NbReSi (Pnma) by DFT-r2SCAN -> D$_{calc}$ 11.19 g/cm³, energy relative to competing phases 102 meV atom⁻¹, cohesive energy 6.68 eV per atom, density of states at the Fermi level 0.64 per eV per atom
cubic Na$_3$PSe$_4$ (I-43m) by r2SCAN+rVV10 -> D$_{calc}$ 3.64 g/cm³, energy relative to competing phases -24 meV atom⁻¹, cohesive energy 3.12 eV per atom